{"formula": "Cu₉O₄", "sg": "R-3m", "xc": "DFT-r2SCAN", "remark": "the magnetic order is undecided", "magnetic moment [μB per atom]": 0.1}
{"formula": "CdSrB₂O₅", "sg": "P2₁/c", "xc": "DFT-r2SCAN", "magnetic moment [μB per atom]": 0.0}